DFT results

## gaseous GeH3(hmds), name: (bis(trimethylsilyl)amino)germane
ωB97M-V//ωB97X-D3(BJ) results
energy change of the cation on relaxation from the neutral geometry: -0.54 eV

## gaseous MoCl5(thf), name: pentachloro(tetrahydrofuran)molybdenum
ωB97M-V//ωB97X-D3(BJ) results
energy change of the cation on relaxation from the neutral geometry: -0.18 eV
energy change on structural relaxation of the anion after vertical electron attachment: -0.32 eV

## gaseous InMe2(iPr-amd), name: (N,N'-diisopropylacetamidinato)dimethylindium
ωB97M-V//ωB97X-D3(BJ) results
energy change of the cation on relaxation from the neutral geometry: -0.33 eV

## gaseous Hf(OMe)4(OMe2), name: (dimethyl ether)tetramethoxohafnium
ωB97M-V//ωB97X-D3(BJ) results
energy of the optimised, rearranged cation relative to the vertically ionised molecule: -1.25 eV